Calculated properties

Crystal, Space group, System, Method, Remark, Result
splitting of chemisorbed TaCl4 into adsorbed TaCl3 and a chlorine adatom on Si-terminated TaSi2(10-12), -, -, rev-vdW-DF2, this method puts whole depositions too far uphill; the surface itself rearranges, reaction energy (each species adsorbed separately) -0.72 eV
low-density non-crystalline InGaZnO4 (mass density 5.53 g/cm³), -, O atom (of those within 4 Å) whose 1s level changes most at an O vacancy (charge +2), r²SCAN ΔSCF, "not checked against measurements; a learned potential made the glass; without the cell's charged background, about 0.2 eV higher per unit of positive charge; some sites include a lasting rearrangement of the glass", "core-level O 1s binding-energy shift (relative to its element's mean in the defect-free film, mean over 32 sites) 0.44 eV; core-level O 1s binding-energy shift (relative to its element's mean in the defect-free film, lowest of 32 sites) -0.92 eV; core-level O 1s binding-energy shift (relative to its element's mean in the defect-free film, highest of 32 sites) 1.53 eV; core-level O 1s binding-energy shift (relative to its element's mean in the defect-free film, mean over the 5 sites where it's bonded to 2 In and 1 Ga) 0.12 eV; core-level O 1s binding-energy shift (relative to its element's mean in the defect-free film, mean over the 3 sites where it's bonded to 2 In, 1 Ga and 1 Zn) 0.65 eV; core-level O 1s binding-energy shift (relative to its element's mean in the defect-free film, mean over the 4 sites where it's bonded to 1 In, 1 Ga and 1 Zn) 0.29 eV"
amorphous HfO2 with 6.7 OH per nm², -, "reaction Ru(chd)(CO)3 → Ru(chd)(CO)2* + CO (Ru(chd)(CO)3 = tricarbonyl(1,3-cyclohexadiene)ruthenium), 1.19 nm² cell", ωB97M-V//r²SCAN+rVV10, r2SCAN+rVV10 missed its lab check on barriers; one patch of a glass that a learned potential made, activation barrier (from the adsorbed state) 1.52 eV; transition-state energy (relative to the separated reactants) 0.40 eV
Ti2CN, "I41/amd, no. 141", "Cu-on-C substitution (CuC), alloy with ordered site occupancies", RPBE on r²SCAN geometries, not checked against measurements, solution energy (against bulk Cu and diamond) 3.96 eV
O-deficient site (V_O) with added N close to the a-Al2O3/a-In3GaZn2O8 interface, -, "z = 0.6 Å into amorphous In3GaZn2O8, with z = 0 at interface 2", TASK, one site in one model; a metastable level in HSE06; the glass itself may hold the carrier; includes a wider rearrangement of the stack; the same calculation in HSE06 missed its lab check, transition level above valence band of amorphous In3GaZn2O8 (+2/+1) 0.33 eV
amorphous SiO2 with 4.1 OH per nm², -, "inhibitor layer of bis(dimethylamino)dimethylsilane (bound by SiMe2(NMe2)2 + H* → SiC4H12N* + C2H7N), 1.45 nm² cell, 0.7 molecules per nm²", r²SCAN+rVV10, one patch of a glass that a learned potential made; the slab has a lower form, highest occupied level of the slab (relative to vacuum) -6.46 eV; lowest unoccupied level of the slab (relative to vacuum) -1.51 eV
Si(100)-(2×1) passivated with one H per dimer atom (two per dimer), -, "etch step F2(g) → F (on a further Si) + F (on the site's own Si and its neighbour Si), with the surface's Si-Si parted (the first reaction of F2 near the Si-H end group's bond of (*Si)2(*SiH)SiH), in-plane supercell area: 1.18 nm2", rev-vdW-DF2//r²SCAN+rVV10, not checked against measurements, reaction energy (from the separated reactants to the product) -5.72 eV
NH3 adsorbed on Mo(110) with an Br precoverage of 6.2 nm⁻², -, periodic surface cell of 1.12 square nanometres, r²SCAN+rVV10//rev-vdW-DF2, the same calculation in rev-vdW-DF2 missed its lab check on clean surfaces, adsorption energy (negative if bound) -1.21 eV; change in adsorption energy from the clean surface (positive if weaker) 0.00 eV
one Ru adatom on freestanding perfect 1H-MoS2 monolayer with the in-plane lattice expanded by 2% biaxially, -, -, RPBE on r²SCAN+rVV10 geometries, the same calculation in r2SCAN+rVV10 missed its lab check, "binding energy (at its deepest site, against the free atom, positive if bound) 2.36 eV; energy relative to the free atom (at the transition state for passing through) 0.12 eV"
"α-Al2O3 (surface orientation (0001), no adsorbates)", -, "ordered monolayer of the amine C4H11N (R-NH2 → RNH2*, R = butyl), coverage 5.11 molecules nm⁻², 1 per surface cell", r²SCAN+rVV10 on rev-vdW-DF2 geometries, not checked against measurements, "reaction energy per molecule (from the uncoated surface and the gas, negative if favourable) -1.83 eV"
Li5In4, "P-3m1, no. 164", r2SCAN-optimized geometry, r²SCAN with spin–orbit coupling + Boltzmann transport with a constant mean free path, the same calculation in r2SCAN missed its lab check, apparent carrier density from the size of the mean Hall coefficient at 295 K 0.809 ×10²² cm⁻³; Hall mobility at 295 K per nm of mean free path 3.13 cm²/(V s)
an O vacancy near the interface of amorphous HfO2 on amorphous In3GaZn2O8, -, "0.0 Å into the amorphous HfO2 from interface 2, total charge +1, reaction: H in the O vacancy → the vacancy + H on a nearby anion", HSE06, one path at one site in one model; the products have a lower arrangement; not checked against measurements, reverse barrier 0.18 eV
the Σ29 (423)[11-2] symmetric tilt grain boundary in L12 Al3Sc, -, -, PBEsol, not checked against measurements, grain boundary energy 1.025 J/m²
beta-silicon nitride, -, "Zn-on-Si substitution (ZnSi), charge 0, spin 1, about Cs symmetry, nucleus: N with 3 Si at 1.73 to 1.76 Å, 2.84 Å from the atom with the most spin, mean of 2 alike", HSE06, -, isotropic ¹⁴N hyperfine coupling a 2.59 MHz; axial ¹⁴N hyperfine coupling b (A∥ = a + 2b) 2.18 MHz; quadrupole coupling eQVzz/h of ¹⁴N -1.61 MHz; field-gradient asymmetry η 0.04; net spin on the atom (in its Voronoi cell) 0.074 electrons; net s spin on the atom (in its PAW sphere) 0.003 electrons
Ru(CH3C(O)CC(CH3)O) adsorbed on Al-terminated RuAl(100), -, -, optB88-vdW//rev-vdW-DF2, the same calculation in rev-vdW-DF2 missed its lab check, "formation energy (against Ru(s), CH4(g), H2O(g) and H2(g)) 4.50 eV"
adatom of H on free-standing monolayer WSe2 (2H) under 4% biaxial tension, -, -, HSE06, depends on the cell's size; the same atoms are lower as another defect; not checked against measurements, formation energy when neutral (from H2 gas) 1.76 eV
reaction Ru(acac)(CO)* → Ru(acac)* + CO* on Ru(10-15), -, acac: acetylacetonate, RPBE//rev-vdW-DF2, the top lies below the separated reactants or products, activation barrier from the adsorbed reactant 0.13 eV
CH2CH(CH)O(a) → CH2CH(C)O(a) + H(a) on the Rh(211) facet, -, -, r²SCAN+rVV10//rev-vdW-DF2, the same calculation in rev-vdW-DF2 missed its lab check; the slab's lower magnetic state isn't used, activation barrier from the adsorbed reactant 0.52 eV